Within r2SCAN, a (100) slab of NbRh₅ (about 8 Å thick) is found to have a WF of 4.74 eV.